DFT results

According to DFT (r2SCAN), the (101) surface plane of MgIn₂Se₄ (I4̄2m, tetragonal) (10.3 Å film) has a surface energy σ of 0.5 J m⁻².
At the r2SCAN+SOC level, the point defect Zr_La in La₃Se₄ (I4̄3d, cubic) (1 in 12) shows a substitution energy E_sub of 2.4 eV.